Calculated properties

| formula | symmetry | system | functional | remark | result |
|---|---|---|---|---|---|
| pristine α-Al2O3(0001) | - | band of the antisymmetric C-H stretch of CH3 bonded to N (mixed with the antisymmetric C-H stretch of CH3 bonded to Si; the higher in wavenumber of 2 such; 2 modes per cell) at the reacting site after the step SiMe2(NMe2)2 → SiMe2(NMe2)* + NMe2*, cell area 1.4 nm² | rev-vdW-DF2 | such values missed their lab check in r2SCAN+rVV10; other bonds also changed, which the equation doesn't show; the product may have lower forms | intensity-weighted band center in the harmonic approximation 3046 cm-1 |
| β-Si3N4(0001) with 6.0 NH2 and 6.0 NH per nm² | - | band of the wag of NH2 bonded to Hf and Si (mixed with the rock of NH2 bonded to Si; the 3rd highest in wavenumber of 4 such; one mode per cell) at the reacting site after the step N-H* + HfBr4 → N-HfBr3* + HBr, 1.5 nm² cell | PBEsol | such values missed their lab check in r2SCAN+rVV10; the product may have lower forms | harmonic frequency ω 863 cm-1 |
| hydroxylated monoclinic HfO2(-111), with 2.3 terminal OH and 2.3 bridging OH per nm² | - | band of the bend of OH bonded to two Hf (the lower in wavenumber of 2 such; 2 modes per cell) at the reacting site before the step O-H* + SiH3(NSi2H6) → O-SiH3* + disilazane, 1.3 nm² cell | r²SCAN+rVV10 | such values missed their lab check in r2SCAN+rVV10 | intensity-weighted band center in the harmonic approximation 936 cm-1; harmonic frequency ω of the deuterated analog (D for H) 679 cm-1 |
| (101) surface of α-cristobalite SiO2 with 4.9 Q³ silanols/nm² | - | band of the O-H stretch of hydrogen-bonded OH bonded to Si (mixed with the O-H stretch of hydrogen-bonded OH bonded to Ge; the lower in wavenumber of 2 such; one mode per cell) at the reacting site before the step Ge-O-H* + HfCl4 → Ge-O-HfCl3* + HCl (earlier: GeCl4 binds at O-H and loses Cl as HCl, then H2O replaces the grafted group's Cl with OH, releasing HCl (three times)), cell area 1.6 nm² | r²SCAN+rVV10 | such values missed their lab check in r2SCAN+rVV10 | harmonic frequency ω 3441 cm-1; harmonic frequency ω of the deuterated analog (D for H) 2507 cm-1 |
| Mo(110) with no preadsorbed species | - | band of the bend of CH bonded to two C and two Mo (mixed with the C-C stretch of CH bonded to two C and two Mo; C-C stretch of CH bonded to two C and Mo; the 2nd highest in wavenumber of 7 such; one mode per cell) at the reacting site before the step C5H5* → C5H4* + H* (earlier: Cp is adsorbed alone), cell area 1.1 nm² | PBEsol | such values missed their lab check in r2SCAN+rVV10 | harmonic frequency ω 1249 cm-1 |
| zinc-blende AlAs | - | pair made of a Te-on-As substitution and a C-on-As substitution, charge 0, Cs symmetry, local vibrational mode: the 3rd highest of 13 found about its light atoms, mainly a stretch of Al-C | r2SCAN | further local modes may be missing | harmonic frequency ω 607 cm-1; harmonic vibrational frequency (64-site supercell, single k-point) 609 cm-1; harmonic wavenumber ν̃ with the defect's carbon-12 atom replaced by carbon-13 587 cm-1 |
| rhombohedral LaAlO3 | - | pair made of H in an interstitial position and H in an interstitial position, charge 0, Ci symmetry, local vibrational mode: the 3rd highest of 5, mainly a rattling of the whole H2 molecule | PBEsol at r²SCAN's lattice | - | harmonic frequency ω 1381 cm-1 |
| wurtzite GaN | P6_3mc | Li-on-Ga substitution, charge -2, C3v symmetry, local vibrational mode: the 6th highest of 7, 2-fold degenerate, in a phonon gap | r2SCAN | its lab check passed, but had no case like this | harmonic frequency ω 425 cm-1; harmonic mode frequency ω (defect Li as ⁶Li instead of ⁷Li) 433 cm-1 |